Computed values

formula	symmetry	system	theory	remark	lowest eigenvalue of the elastic dipole tensor in charge state 0 (positive for lattice expansion) [eV]	second-largest principal component of the elastic dipole tensor for charge state 0 (positive if the defect expands the lattice) [eV]	maximum eigenvalue of the elastic dipole tensor Pij for q = 0 (positive = expansive) [eV]
wurtzite AlN	P63mc	Mg on Al's site, in its lowest form at each charge	r2SCAN	not checked against measurements	0.9	9.4	9.4